compound & space group & case & method & remark & result \\
\hline
Br6 Ge1 Pb2 & P$\bar{3}$1m & sheet, 2-layer-thick film & HSE03 & - & IP 6.99 eV \\
I1 Li1 O3 & P3 & cadmium-on-lithium substitution, 1-in-6 replacement & r²SCAN & - & net magnetic moment of the simulation cell (spin only) 0.901 Bohr magnetons; largest local magnetic moment (spin contribution) 0.055 Bohr magnetons \\
B2 W1 & R$\bar{3}$m & (11$\bar{2}$0) face, film 6.0 angstroms in thickness & r2SCAN+SOC & - & work function φ 4.85 eV \\
Al1 Mo1 N2 Ta2 & P2$_1$/m & neutral aluminum on the tantalum site (site 2 of 2), 24-atom supercell, elemental reference states & LDA & doubtful: it includes the strain energy of another functional's geometry & formation energy 0.39 eV \\
B6AlInSb6As2 & Fmm2 & - & r²SCAN & - & atomic volume 20.0 Å³/atom \\
Al2 Cu1 Mg1 Pd2 Y3 & Amm2 & (110) face, film 7.5 angstroms in thickness & PET-MAD-S 1.6 (machine-learned potential) & - & surface energy 1.49 J m⁻² \\
As1 B5 P2 Sb2 & Imm2 & - & PET-OMAD-S+D3(BJ) (machine-learned potential) & - & lowest q = 0 optical phonon frequency ν$_{opt}$ (minus sign if imaginary) 96.09 1/cm \\
Ge1 Mg2 O8 Si2 & C2/m & neutral missing oxygen atom (site 2 of 4), cell size N$_{atoms}$ = 26 & HSE06 & - & largest atomic shift in the host crystal 0.807 angstrom \\
Al2 Co1 Ni2 Pt1 & P4mm & (110) face, film 8.0 angstroms in thickness & HSE12s & - & near-Fermi-level density of states (DOS, window half-width ≈ 0.2 eV) 0.343 states/eV per atom; spin polarisation near the Fermi level -2.33 %; largest local magnetic moment (spin contribution) 2.025 Bohr magnetons \\
Cd1 Mg1 Se3 Zn1 & Imm2 & iron-on-zinc substitution, 1-in-5 replacement & DSH & doubtful: the step to a band edge, which was taken from another method's bands, may not hold here & calculated widest DOS gap near the Fermi level E$_F$ 2.933 eV; calculated energy gap between occupied and unoccupied states 2.933 eV \\
URuSn & P31m & In substituting for Sn, 1 in 9 & AM05 & - & near-Fermi-level density of states (DOS, window half-width ≈ 0.4 eV) 1.920 states/eV per atom; spin polarisation near the Fermi level 57.17 %; net magnetic moment of the simulation cell (spin only) 11.21 Bohr magnetons; largest local magnetic moment (spin contribution) 1.414 Bohr magnetons \\
HfSi & Fm-3m & - & MS2 & - & near-Fermi-level density of states (DOS, window half-width ≈ 0.4 eV) 0.275 states/eV per atom \\